First-principles data

BaMgCu2 [R-3m] by PET-OMat-S (machine-learned potential) => stiffness matrix element C44 10.97 GPa, Voigt-Reuss-Hill Poisson ratio ν_VRH 0.329, isotropic aggregate VP 3.419 km/s, speed of sound (shear waves, polycrystal) 1.726 km/s, Debye temperature from elastic constants 197.2 K
MgCd2ZnS4 [R3m] by PBEsol => harmonic mean of the directional hole effective masses 0.434 m_0, Hill shear modulus 20.03 GPa, Hill-averaged Young's modulus 54.33 GPa, stiffness matrix element C11 94.41 GPa, stiffness matrix element C12 48.14 GPa
WTiCN [R3m], at 7.5 GPa by HSE06 => mean atomic volume 9.7 Å³ per atom
AuIrO2 [P63/mmc] by SG4 => electron band mass 0.61 m_0